DFT results

Task: estimate the r2SCAN+rVV10 result for I41/amd Sn(101) on Fm-3m LaMg3(110).
Answer: ideal work of separation (W<sub>sep</sub>) 1.79 J m⁻², shortest interatomic distance across the interface 2.95 Å and interfacial contact potential 0.561 eV

Task: estimate the r2SCAN+rVV10 result for Fm-3m Ag(111) on Im-3 CoSb3(110), fit 2.
Answer: shortest interatomic distance across the interface 2.50 Å

Q: What does r2SCAN+rVV10 give for TiAl(101) [P4/mmm] on RuGa<sub>2</sub>(010) [Fddd] (remark: this method failed a lab check: work of separation)?
A: The ideal work of separation (W<sub>sep</sub>) is 3.50 J m⁻².

Q: What does a learned potential, on a structure that it relaxed and DFT didn't give for Sc3MnC3 (Cmcm) (partner: Cu(111), face: (0 0 1))?
A: The work of adhesion to Cu(111) from a machine-learning potential (structure relaxed with the potential, not with DFT) is 2.44 J m⁻², the wetting ratio with the copper (111) surface predicted by a machine-learning force field on a geometry optimised by that force field and not by DFT is 0.683 and the γ<sub>int</sub> with Cu(111) (MLIP energy and relaxation, not DFT-relaxed) is 1.02 J m⁻².

Task: estimate the r2SCAN+rVV10 with HSE06 band edges result for Rh(100) [Fm-3m] deposited on AgLaOS(001) [P4/nmm] (remark: this method failed a lab check: a barrier's change between two metals on one substrate).
Answer: Schottky barrier height for electrons 0.192 eV and Schottky barrier height for holes 2.20 eV

Q: What does r2SCAN+rVV10 give for the R-3m LiCoO2(10-14)/P-4m2 AlInP2(001) [zincblende (100)] interface?
A: The ideal work of separation (W<sub>sep</sub>) is 1.00 J m⁻², the shortest interatomic distance across the interface is 2.16 Å and the interfacial dipole shift is -0.222 eV.

Q: What does r2SCAN+rVV10 give for TlF(100) [Pbcm] on AlP(110) [F-43m]?
A: The ideal work of separation (W<sub>sep</sub>) is 0.252 J m⁻², the shortest interatomic distance across the interface is 3.31 Å and the interfacial dipole shift is -0.255 eV.

Task: estimate the r2SCAN+rVV10 with HSE06 band edges result for YAg(110) [Pm-3m] deposited on La<sub>2</sub>O<sub>3</sub>(110) [Ia-3] (remark: this method failed a lab check: a barrier's change between two metals on one substrate).
Answer: Schottky barrier height for electrons 0.403 eV and Schottky barrier height for holes 4.51 eV